Simulation summary

Calculations on a substitutional Bi atom (BiHf) in Hf (hafnium) (space group P63/mmc) with r²SCAN yield a Bi magnetic moment of 0 μB, a trace of the relaxation volume tensor of 1.5 Å³ and a minimum Bi-Hf distance of 3.16 Å.